Simulation summary

Calculations on tetragonal Br1 Cl4 Cs3 Mg1 (I4/mcm, #140) with r2SCAN+rVV10 yield a net magnetic moment of 0.00 μB per atom.

Calculations on hexagonal Hf1 Os2 (P6₃/mmc, #194) with r2SCAN meta-GGA yield a net magnetic moment of 0.00 μB per atom.

With r2SCAN meta-GGA, we obtain for ThTcRuP2 (P4/nmm) a net magnetic moment of 0.00 μB per atom.

Calculations on trigonal Co1 Na1 S2 (P-3m1, #164) with r2SCAN+rVV10 yield a net magnetic moment of 0.00 μB per atom.

With r2SCAN meta-GGA, we obtain for tetragonal P2 Ru2 Y1 (I4/mmm, #139) a net magnetic moment of 0.00 μB per atom.

With r2SCAN+D4, we obtain for AcOI (P4/nmm) a net magnetic moment of 0.00 μB per atom.

With r2SCAN+rVV10, we obtain for B2 potassium chloride a net magnetic moment of 0.00 μB per atom.

Calculations on HfPd2Cu (P4/mmm) with r2SCAN meta-GGA yield a net magnetic moment of 0.00 μB per atom.

Calculations on orthorhombic Rh1 Sb1 Sm1 (Pnma, #62) with r2SCAN meta-GGA (remark: 4f moments left out) yield a net magnetic moment of 0.00 μB per atom.

Calculations on orthorhombic Ac1 Ge1 Rh1 (Pnma, #62) with r2SCAN meta-GGA yield a net magnetic moment of 0.00 μB per atom.

Calculations on tetragonal Ba1 Ge4 Rh4 (I4/m, #87) with r2SCAN meta-GGA yield a net magnetic moment of 0.00 μB per atom.

With r2SCAN meta-GGA, we obtain for triclinic Mg1 O6 Si2 Sr1 (P-1, #2) a net magnetic moment of 0.00 μB per atom.

With DFT (PBE), we obtain for PtBe2 (Fd-3m) a net magnetic moment of 0.00 μB per atom.

Calculations on tetragonal Bi1 Mo2 Ta7 (P4/nmm, #129) with r2SCAN+rVV10 yield a net magnetic moment of 0.00 μB per atom.

Calculations on rosiaite-type strontium metaantimonate with r2SCAN meta-GGA yield a net magnetic moment of 0.00 μB per atom.

Calculations on trigonal Ba1 Ni1 O6 Te1 (P312, #149) with r2SCAN+rVV10 yield a net magnetic moment of 0.00 μB per atom.

Calculations on monoclinic Ag1 Cl4 Li3 (Cm, #8) with r2SCAN meta-GGA yield a net magnetic moment of 0.00 μB per atom.

Calculations on tetragonal Co1 Ge3 Tb1 (I4mm, #107) with r2SCAN meta-GGA (remark: 4f moments left out) yield a net magnetic moment of 0.00 μB per atom.

Calculations on tetragonal Cu2 Ga1 (I4/mmm, #139) with r2SCAN meta-GGA yield a net magnetic moment of 0.00 μB per atom.

With r2SCAN meta-GGA, we obtain for BaNb2O3(PO4)2 (R-3c) a net magnetic moment of 0.00 μB per atom.

With DFT (PBE), we obtain for orthorhombic Nd2 Ni1 Pb1 Sb1 (Pmm2, #25) (remark: 4f moments left out) a net magnetic moment of 0.00 μB per atom.

Calculations on triclinic calcium magnesium metasilicate (P-1, #2) with r2SCAN meta-GGA yield a net magnetic moment of 0.00 μB per atom.

Calculations on monoclinic Ba2 Ca1 F6 (P2₁/c, #14) with r2SCAN+rVV10 yield a net magnetic moment of 0.00 μB per atom.

Calculations on alpha-germanium selenide (Pnma, #62) with r2SCAN+rVV10 yield a net magnetic moment of 0.00 μB per atom.